formula; symmetry; functional; titanium 3d density of states at the Fermi energy per eV per titanium atom; copper 3d density of states at the Fermi energy per eV per copper atom; aluminum 3p density of states at the Fermi energy per eV per aluminum atom
Ti12CuAl3; P4/mmm; r2SCAN meta-GGA; 1.00; 0.13; 0.12